When Y_Sn in yuanjiangite (AuSn) (dopant: Y, 25%) is calculated with mBEEF, the density of states within about 0.4 eV of the Fermi energy is 0.414 states/eV per atom. We ran HISS on Sn_Cr in Z phase (NbCrN) (1 in every 8 substituted) and found that its density of states within about 0.4 eV of the Fermi energy is 0.226 states/eV per atom. When vanadium on the Ti site (14-fold site) in Ti₁₀Sn₇ (P-31m) (1 in every 20 substituted) is calculated with SG4, the density of states within about 0.4 eV of the Fermi energy is 0.856 states/eV per atom. We ran r2SCAN on a neutral Pt-on-In antisite in Pt6AgIn (P4/mmm) (32-atom cell) and found that its density of states within about 0.4 eV of the Fermi energy is 0.848 states/eV per atom. When O_N (next to 3 Mo and 3 Ru) in Mo₂CrRuN₄ (P-3m1) (1 in every 16 substituted) is calculated with r2SCAN, the density of states within about 0.4 eV of the Fermi energy is 0.515 states/eV per atom, the spin polarization around the Fermi energy is -10.54 %, the total spin magnetic moment of the cell is 5.684 μ_B and the largest atomic spin magnetic moment is 2.273 μ_B. We ran PBEsol on Si_P (site 2 of 3) in In₆N₂P₃Sb (Pm) (1 in every 6 substituted) and found that its density of states within about 0.4 eV of the Fermi energy is 0.196 states/eV per atom. We ran PBEsol on Pd_Co in FeCo₂Pt (P4/mmm) (1 in every 16 substituted) and found that its density of states within about 0.4 eV of the Fermi energy is 1.031 states/eV per atom, its spin polarization around the Fermi energy is -37.22 %, its total spin magnetic moment of the cell is 49.72 μ_B and its largest atomic spin magnetic moment is 2.824 μ_B. When Rb2KAs (P63/mmc) is calculated with PBEsol, the density of states within about 0.4 eV of the Fermi energy is 0.775 states/eV per atom.